First-principles data

- elemental silicon-I, (001) slab, 5.4 Å slab, dangling bonds saturated with H: DFT (LDA) (remark: doubtful: it includes the strain energy of another functional's geometry) surface energy referenced to the bulk and molecular H2 0.332 J/m^2
- ordered Si0.5Sn0.5 (space group F-43m, No. 216): GFN1-xTB (tight binding) Voigt–Reuss–Hill shear modulus 23.57 GPa, polycrystalline Young's modulus (Hill) 62.93 GPa, second-order elastic constant C11 85.28 GPa, second-order elastic constant C12 52.73 GPa, second-order elastic constant C44 30.21 GPa, Voigt-Reuss-Hill Poisson ratio ν_VRH 0.335
- LaScBiAlO6 (space group R3): MACE-MPA-0 (machine-learned potential) Voigt–Reuss–Hill shear modulus 49.45 GPa, polycrystalline Young's modulus (Hill) 132.2 GPa, ω_max(Γ) of the simulation cell 594.8 cm^-1, excess enthalpy over a mechanical mixture of R-3 La2BiAlO6 and R-3 Sc2BiAlO6 15.03 meV atom⁻¹, Voigt-Reuss-Hill Poisson ratio ν_VRH 0.337, speed of sound (longitudinal, polycrystalline) 5.594 km s⁻¹
- Sb2As2Se3Te3 (space group Cm), Bi substituting for Se (site 1 of 3), 1 in 9: PBE+D3(BJ) lattice parameter a 6.960 Å, b-axis lattice constant 4.039 Å, length of lattice vector c 19.28 Å, doped-site bond distance d_avg, averaged over the 6 nearest neighbours 2.976 Å, relative change in volume per atom 0.969 %
- HfPtSe2Te2, sheet: HSEsol (remark: doubtful: the cells may differ in a second way, such as a distortion that only some of them made, so their differences needn't come from the stated change) conduction band minimum below the vacuum level 4.4 eV
- BaZrAl4Ge4 (space group P2/m, No. 10): RPBE (remark: doubtful: it includes the strain energy of another functional's geometry) ΔEf -0.2 eV/atom
- ordered Zr0.5Hf0.5GeSi (space group C2, No. 5): DFT-r2SCAN electronic density of states near the Fermi level (within about 0.4 eV) 0.307 states/eV per atom
- Pb3SSeTe (space group I4mm, No. 107), (110) slab, d_slab = 9.3 Å: DFT-r2SCAN ionization potential (IP) 4.5 eV
- SnSb2Te4, neutral antimony-on-tin antisite defect (SbSn) in a sheet, 28-atom host supercell, chemical potentials taken from the elemental phases: PET-OMat-S (machine-learned potential) energy of formation 0.7 eV
- rhombohedral elemental bismuth, (0001) slab, d_slab = 15.5 Å: WC theoretical band-gap energy 0.0 eV [experiment: bulk Bi (R-3m): smallest direct gap = 0.01 eV (0 K, L-point gap of a semimetal, indirect band overlap)]
- Tl3Br2I (space group P-6m2): DFT-PBEsol electron effective mass m* 0.22 m0
- silicon dioxide (space group P2_13, No. 198): DFT-r2SCAN lattice parameter a 7.098 Å [experiment: a = 7.18 Å (cubic)]
- ordered W0.25Mo0.75S1.5Se0.5 (space group P3m1, No. 156), neutral selenium-on-sulfur antisite defect (SeS) (site 4 of 6), 36-atom host supercell, chemical potentials taken from the elemental phases: DFT (LDA) (remark: doubtful: it includes the strain energy of another functional's geometry) energy of formation 0.9 eV
- GaAl3As4 (space group P1), Si substituting for Ga, 1 in 4: DFT-r2SCAN (remark: doubtful: it includes the strain energy of another functional's geometry) energy of substitution 1.9 eV
- ordered Hf0.5Ti0.5N (space group P-6m2, No. 187): DFT (LDA) electronic density of states near the Fermi level (within about 0.2 eV) 0.262 states/eV per atom, Voigt–Reuss–Hill shear modulus 169.0 GPa, polycrystalline Young's modulus (Hill) 427.1 GPa, second-order elastic constant C11 573.4 GPa, second-order elastic constant C12 168.7 GPa, second-order elastic constant C13 148.1 GPa
- AlGa3Sb4 (space group P-43m), neutral Li interstitial, 32-atom cell, from the pure elements: optB88-vdW (remark: doubtful: it includes the strain energy of another functional's geometry) energy of formation 0.0 eV